DFT results

SnCsIClBr in No. 25, 2:2 superlattice / r2SCAN / electron effective mass 0.22 m_0
Al<sub>2</sub>GaInO<sub>6</sub> in No. 6, 2:2 superlattice / SevenNet-0 (machine-learned potential) / Hill-averaged shear modulus G<sub>H</sub> 40.98 GPa / VRH-averaged elastic modulus E 112.4 GPa / ν<sub>H</sub> 0.371 / polycrystalline P-wave velocity 6.326 km/s / speed of sound (shear waves, polycrystal) 2.863 km/s / Debye characteristic temperature from elastic data 430.7 K
Tl2O, sheet, two layers, parallel, Tl over O / SCAN / IP 5.0 eV
LaCa in No. 129, 2:2 superlattice / PET-MAD-S 1.6 (machine-learned potential) / atomic volume 39 Å³/atom
InS, atomically thin sheet / r2SCAN (remark: doubtful: it includes the strain energy of another functional's geometry) / E<sub>form</sub> -0.7 eV atom⁻¹
BAlSbAs in No. 6, 3:3 superlattice / PBEsol / calculated density 4.749 g/cm3 / mean NN distance 2.257 Å / lattice constant a 6.504 Å / cell length b 11.50 Å / unit-cell parameter c 6.576 Å / lattice angle β of the conventional cell 90.03 degrees
WSSe, atomically thin sheet / PBE (remark: doubtful: it includes the strain energy of another functional's geometry) / E<sub>form</sub> -0.7 eV atom⁻¹
CdMgSi<sub>2</sub>As<sub>2</sub>P<sub>2</sub> in No. 5, 1:1 superlattice / MACE-MPA-0 (machine-learned potential) / E<sub>form</sub> -0.3 eV atom⁻¹